Calculated properties

Compound; Space group; System; Theory; Work function [eV]
NiRuHfSi₂; I4̄m2, No. 119; (100) slab, thickness t = 3.8 Å; r2SCAN+rVV10; 4.4
NbZr₃Hf; P1̄, No. 2; (010) slab, thickness t = 21.0 Å; r2SCAN+SOC; 3.7
SrNiCu2; R-3m; (11-20) surface, 8.2 Å film; TM; 3.4
Ru₅Ti₄Si; P4/mmm, No. 123; (110) slab, thickness t = 8.6 Å; PBEsol; 4.6